Calculated properties

Calculations on MoO2Cl2 adsorbed on a full inhibitor layer of ethanol (bound by EtOH + OH* → C2H5O* + H2O; 5.9 per nm²), less one molecule per cell, on amorphous HfO2 with 6.7 OH per nm² (1.19 nm² cell) with r2SCAN+rVV10 (remark: one patch of a glass that a learned potential made) yield a nearest-neighbour distance from the molecule's O to surface Hf of 2.28 angstrom, a nearest-neighbour distance from the molecule's Mo to surface O of 2.00 angstrom, a z-position of the precursor Mo relative to the top heavy atom of the undisturbed layer of -3.7 angstrom and a q_Bader of the adsorbed molecule of -0.30 e.